DFT results

YRh2Sn [I4/mmm] by HSE06 => calculated bandgap 0.0 eV
(010) ZrTi2WN2 surface [Amm2, No. 38], 6.9 Å film by PBEsol => calculated bandgap 0.0 eV
BaCaAsF, film with its surfaces parallel to the (101) planes, about 8 Å thick (on the ordered crystal's own axes) by HSE06 => calculated bandgap 2.0 eV
scheelite-type lead(II) molybdate by r2SCAN => calculated bandgap 3.0 eV
PbCd3Se2Te2 [Amm2], (010) surface, 10.1 Å film by HSEsol => calculated bandgap 2.1 eV
YScPd2, film with its surfaces parallel to the (110) planes, about 7 Å thick, with Cu for the outermost Pd by PBEsol => calculated bandgap 0.0 eV
ordered Ta2W0.5Mo0.5, film with its surfaces parallel to the (110) planes, about 9 Å thick, with Ti for the outermost W by PBEsol => calculated bandgap 0.0 eV
AuCu2 [I4/mmm], (110) surface, 8.6 Å film by HISS+SOC => calculated bandgap 0.0 eV